{"compound": "orthorhombic intermetallic W2Co3PtNi2", "space_group": "Pmm2", "system": "uniaxial strain ε = +1.5% along [001]", "method": "r2SCAN+SOC", "D(E) averaged from about 0.2 eV below to about 0.2 eV above EF [states/eV per atom]": 0.737}
{"compound": "Ir2CoNiAl4", "space_group": "P4mm", "method": "AM05", "D(E) averaged from about 0.2 eV below to about 0.2 eV above EF [states/eV per atom]": 0.383, "spin polarization near the Fermi level [%]": 13.62, "maximum local spin moment [Bohr magnetons]": 0.441}
{"compound": "monoclinic Zr2Nb2Ge3 (zirconium niobium germanide)", "space_group": "C2/m", "system": "+2.25% isotropic strain within the (001) plane", "method": "DFT-r2SCAN", "D(E) averaged from about 0.2 eV below to about 0.2 eV above EF [states/eV per atom]": 0.416, "strain energy [meV per atom]": 13.11, "average in-plane stress (tensile positive) [GPa]": 4.861}
{"compound": "monoclinic CuCo2CrO4 (copper cobalt chromium oxide)", "space_group": "C2/m", "system": "+0.8% isotropic strain within the (001) plane", "method": "DFT-PBEsol", "D(E) averaged from about 0.2 eV below to about 0.2 eV above EF [states/eV per atom]": 0.251, "spin polarization near the Fermi level [%]": 12.64, "maximum local spin moment [Bohr magnetons]": 3.310, "strain energy [meV per atom]": 1.296, "average in-plane stress (tensile positive) [GPa]": 2.786}
{"compound": "C15 ScIr2", "space_group": "Fd-3m", "method": "DFT-r2SCAN", "D(E) averaged from about 0.2 eV below to about 0.2 eV above EF [states/eV per atom]": 0.692, "polycrystalline shear modulus in the Voigt-Reuss-Hill approximation [GPa]": 106.3, "polycrystalline Young's modulus (Hill) [GPa]": 277.5, "C11 [GPa]": 340.9, "C12 [GPa]": 184.8, "C44 [GPa]": 130.8}
{"compound": "hexagonal intermetallic Ni3Co", "space_group": "P63/mmc", "system": "(0001)-plane biaxial strain: +2.4%, cell clamped out of plane", "experimental value": "unstrained Ni3Co (Fm-3m): ordered moment 1.9 μB (for Co, neutron diffraction)", "method": "MS-B86bl", "remark": "doubtful: the cells may be in different spin or electronic states, so their differences needn't come from the stated change", "D(E) averaged from about 0.2 eV below to about 0.2 eV above EF [states/eV per atom]": 0.926, "spin polarization near the Fermi level [%]": -67.59, "maximum local spin moment [Bohr magnetons]": 1.971}
{"compound": "tetragonal Ru3ZnSi2 (ruthenium zinc silicide)", "space_group": "P4/mmm", "system": "at 9 GPa", "method": "DFT (LDA)", "D(E) averaged from about 0.2 eV below to about 0.2 eV above EF [states/eV per atom]": 0.610}
{"compound": "tetragonal intermetallic La3Pd2", "space_group": "I4/mmm", "method": "DFT-r2SCAN", "remark": "doubtful: it relaxed to a cell whose proportions differ from the given one's by over 8%", "D(E) averaged from about 0.2 eV below to about 0.2 eV above EF [states/eV per atom]": 1.174}
{"compound": "monoclinic InB3NP3", "space_group": "Pm", "system": "at 12 GPa", "method": "DFT (LDA)", "D(E) averaged from about 0.2 eV below to about 0.2 eV above EF [states/eV per atom]": 0.238}
{"compound": "orthorhombic intermetallic Zr2Ag2In3Sn", "space_group": "Fmmm", "method": "vdW-DF-cx", "D(E) averaged from about 0.2 eV below to about 0.2 eV above EF [states/eV per atom]": 0.372}
{"compound": "orthorhombic intermetallic CuCo5", "space_group": "Cmmm", "method": "HSE03", "remark": "doubtful: the cells may be in different spin or electronic states, so their differences needn't come from the stated change", "D(E) averaged from about 0.2 eV below to about 0.2 eV above EF [states/eV per atom]": 0.515, "spin polarization near the Fermi level [%]": -61.63, "maximum local spin moment [Bohr magnetons]": 2.067}
{"compound": "trigonal ordered Sr0.25Ca0.75Cu", "space_group": "P3m1", "system": "uniaxial [1-100] strain of +2%, laterally clamped", "method": "DFT-r2SCAN", "D(E) averaged from about 0.2 eV below to about 0.2 eV above EF [states/eV per atom]": 0.517, "strain energy [meV per atom]": 2.328, "uniaxial stress (tension positive) [GPa]": 1.332}
{"compound": "monoclinic SnHfS2Se2", "space_group": "Cm", "method": "optB88-vdW", "D(E) averaged from about 0.2 eV below to about 0.2 eV above EF [states/eV per atom]": 0.226, "polycrystalline shear modulus in the Voigt-Reuss-Hill approximation [GPa]": 16.53, "polycrystalline Young's modulus (Hill) [GPa]": 42.09, "Poisson's ratio from the Hill-averaged bulk and shear moduli": 0.273}
{"compound": "tetragonal intermetallic Ta2CoZn", "space_group": "P4/mmm", "method": "DFT-PBEsol", "D(E) averaged from about 0.2 eV below to about 0.2 eV above EF [states/eV per atom]": 0.755, "average Fermi velocity [10⁵ m/s]": 3.336, "polycrystalline shear modulus in the Voigt-Reuss-Hill approximation [GPa]": 80.07, "polycrystalline Young's modulus (Hill) [GPa]": 211.4, "C11 [GPa]": 326.2, "C12 [GPa]": 121.5}
{"compound": "tetragonal MgMnSi (magnesium manganese silicide)", "space_group": "P4/nmm", "method": "MS2", "D(E) averaged from about 0.2 eV below to about 0.2 eV above EF [states/eV per atom]": 0.524, "spin polarization near the Fermi level [%]": -39.62, "maximum local spin moment [Bohr magnetons]": 2.287}
{"compound": "Al5SiS4", "space_group": "I4/m", "system": "at 8 GPa", "method": "DFT-HSE06", "D(E) averaged from about 0.2 eV below to about 0.2 eV above EF [states/eV per atom]": 0.220}
{"compound": "oP10-FeB4", "system": "uniaxial [010] strain of +3%, laterally clamped", "method": "OFR2", "D(E) averaged from about 0.2 eV below to about 0.2 eV above EF [states/eV per atom]": 0.353, "strain energy [meV per atom]": 14.16, "uniaxial stress (tension positive) [GPa]": 20.95}
{"compound": "tetragonal WCoNi2Ge2 (tungsten cobalt nickel germanide)", "space_group": "P4mm", "method": "DFT-PBEsol", "D(E) averaged from about 0.2 eV below to about 0.2 eV above EF [states/eV per atom]": 1.081, "spin polarization near the Fermi level [%]": -25.13, "maximum local spin moment [Bohr magnetons]": 0.532}
{"compound": "TaTi2", "space_group": "Fd-3m", "method": "WC", "D(E) averaged from about 0.2 eV below to about 0.2 eV above EF [states/eV per atom]": 1.841, "spin polarization near the Fermi level [%]": 8.30, "maximum local spin moment [Bohr magnetons]": 0.510}
{"compound": "tetragonal W3NP", "space_group": "I4/mcm", "method": "DFT-HSE06", "D(E) averaged from about 0.2 eV below to about 0.2 eV above EF [states/eV per atom]": 0.333}
{"compound": "tetragonal TiWN (titanium tungsten nitride)", "space_group": "P4/nmm", "method": "rVV10", "D(E) averaged from about 0.2 eV below to about 0.2 eV above EF [states/eV per atom]": 0.684}
{"compound": "tetragonal ScPt5As (scandium platinum arsenide)", "space_group": "P4/mmm", "system": "keeping the YPt5As lattice", "method": "WC", "D(E) averaged from about 0.2 eV below to about 0.2 eV above EF [states/eV per atom]": 0.254}
{"compound": "cubic intermetallic Hf2PdZn", "space_group": "Fm-3m", "method": "DFT-r2SCAN", "D(E) averaged from about 0.2 eV below to about 0.2 eV above EF [states/eV per atom]": 1.204, "average Fermi velocity [10⁵ m/s]": 3.048}
{"compound": "tetragonal intermetallic Ti5Ru4Al", "space_group": "P4/mmm", "method": "BLYP", "D(E) averaged from about 0.2 eV below to about 0.2 eV above EF [states/eV per atom]": 0.532}
{"compound": "In3Ag2Co2Sb3", "space_group": "P3m1", "system": "-3.6% uniaxial strain along [1-100], other dimensions held", "method": "HSEsol+SOC", "D(E) averaged from about 0.2 eV below to about 0.2 eV above EF [states/eV per atom]": 0.339, "strain energy [meV per atom]": 10.84, "uniaxial stress (tension positive) [GPa]": -4.941}
{"compound": "Sc3RuIr2Al3", "space_group": "P-62m", "method": "DFT-r2SCAN", "remark": "doubtful", "D(E) averaged from about 0.2 eV below to about 0.2 eV above EF [states/eV per atom]": 0.736}
{"compound": "tetragonal HfCrN (hafnium chromium nitride)", "space_group": "P4/nmm", "system": "uniaxial [001] strain of +2%, laterally clamped", "method": "DFT-HSE06", "D(E) averaged from about 0.2 eV below to about 0.2 eV above EF [states/eV per atom]": 0.310, "strain energy [meV per atom]": 6.337, "uniaxial stress (tension positive) [GPa]": 8.174}
{"compound": "cubic intermetallic RuNiPtGa", "space_group": "F-43m", "method": "DFT-PBEsol", "D(E) averaged from about 0.2 eV below to about 0.2 eV above EF [states/eV per atom]": 1.462, "average Fermi velocity [10⁵ m/s]": 1.649}
{"compound": "monoclinic intermetallic Pt2NiAg3", "space_group": "C2/m", "system": "keeping the Pt2NiCu3 lattice", "method": "DFT-HSE06", "D(E) averaged from about 0.2 eV below to about 0.2 eV above EF [states/eV per atom]": 0.325}
{"compound": "cubic intermetallic Ir7Ni", "space_group": "Fm-3m", "method": "DFT-PBEsol", "D(E) averaged from about 0.2 eV below to about 0.2 eV above EF [states/eV per atom]": 1.106, "spin polarization near the Fermi level [%]": 2.23, "polycrystalline shear modulus in the Voigt-Reuss-Hill approximation [GPa]": 210.4, "polycrystalline Young's modulus (Hill) [GPa]": 529.4, "C11 [GPa]": 575.5, "C12 [GPa]": 258.8}
{"compound": "orthorhombic ZrNb2C2 (zirconium niobium carbide)", "space_group": "Immm", "method": "DFT-r2SCAN", "D(E) averaged from about 0.2 eV below to about 0.2 eV above EF [states/eV per atom]": 0.298}
{"compound": "cubic intermetallic PtAg3", "space_group": "Pm-3m", "system": "at 8 GPa", "method": "DFT-r2SCAN", "remark": "doubtful: the k-mesh, or the interpolation on it, may be too coarse", "D(E) averaged from about 0.2 eV below to about 0.2 eV above EF [states/eV per atom]": 0.258, "average Fermi velocity [10⁵ m/s]": 9.316}